DFT results

crystal & symmetry & case & functional & remark & result \\
\hline
Ni9CdIn2 & P-3m1 & on the lattice of Pt9CdIn2 & DFT (r2SCAN) & - & lowest optical-branch frequency at the BZ center (negative for an imaginary mode) -77.00 cm⁻¹ \\
gold iridium sulfide AuIrS$_{2}$ & R-3m, no. 166 & - & DFT (r2SCAN) & - & calculated E$_{g}$ (direct) 1.679 eV \\
gold bismuth sulfide AuBiS$_{2}$ & R-3m, no. 166 & - & DFT (PBEsol) & - & ΔH$_{f}$ -0.20 eV atom⁻¹ \\
Pd$_{4}$SO$_{3}$ & I-42m, no. 121 & - & PET-OMAD-S (machine-learned potential) & - & transverse sound velocity v$_{t}$ of the polycrystalline aggregate 1.958 km/s; elastic-constant Debye temperature T$_{D}$ 276.7 K \\
intermetallic Ir$_{3}$Au & Cmmm, no. 65 & with the lattice vectors of Pt$_{3}$Au & r²SCAN+SOC & doubtful & average v$_{F}$ 2.976 10⁵ m/s \\
TiPtCuZn & I-4m2 & - & HISS+SOC & - & mean density of states in a window of roughly ±0.2 eV centred on E$_{F}$ 0.516 states/eV per atom; average v$_{F}$ 4.279 10⁵ m/s \\
titanium niobium molybdenum silicide Ti$_{3}$NbMoSi$_{3}$ & P4mm, no. 99 & - & SevenNet-l3i5 (machine-learned potential) & - & modulus of rigidity (Hill average) 41.15 GPa; Young's modulus (Voigt–Reuss–Hill average) 112.6 GPa; C$_{11}$ 163.5 GPa; C$_{12}$ 138.9 GPa; C$_{13}$ 123.2 GPa; C$_{33}$ 188.7 GPa \\
α-oxygen (O) & - & - & r²SCAN+D3(BJ) & - & V/N 17.8 Å3/atom \\
BaAlGaSiSe6 & P1 & - & DFT (PBEsol) & - & ΔH$_{f}$ -0.95 eV atom⁻¹ \\
Zr$_{4}$N$_{3}$O & Cmmm, no. 65 & - & hybrid DFT (HSE06) & - & lowest optical-branch frequency at the BZ center (negative for an imaginary mode) 157.0 cm⁻¹ \\
intermetallic BaIn$_{2}$ & Imma, no. 74 & under biaxial strain of -0.75% in the (001) plane & DFT (PBEsol) & without LO-TO splitting & top zone-centre optical mode 143 cm⁻¹ \\
scandium nickel antimonide ScNi$_{4}$Sb & F-43m, no. 216 & - & DFT (PBEsol) & - & ΔH$_{f}$ -0.40 eV atom⁻¹ \\